Calculated properties

Formula, System, Method, Remark, Segregation-induced change in GB specific resistance [fΩ m²], Area-normalized resistance [fΩ m²], Mean electron reflection probability [%], G/A (Landauer) [×10¹⁵ S/m²]
S at the Σ19 (116)[1-10] symmetric tilt grain boundary in bcc Mo, "interstitial, 3.27 solute atoms per nm²", PBEsol + Landauer transport, the same calculation in r2SCAN missed its lab check on pure metals' clean boundaries; the solute changed the boundary's structure; may not be converged, 0.323, 1.14, 59.3, 0.5189